Simulation summary

HISS gives a silicon vacancy near the interface between SiO₂ and Si₀.₇₅Ge₀.₂₅(110) strained to the Si lattice (z = 0.8 Å into Si₀.₇₅Ge₀.₂₅, with z = 0 at interface 1, site surrounded by 1 O and 3 Si nearest neighbours) (remark: one site in one model; one charge is only metastable; includes a wider rearrangement of the stack; not converged with the cell's size; the same calculation in HSE06 missed its lab check) a transition level above valence band of Si0.75Ge0.25 (+2/+1) of -0.36 eV.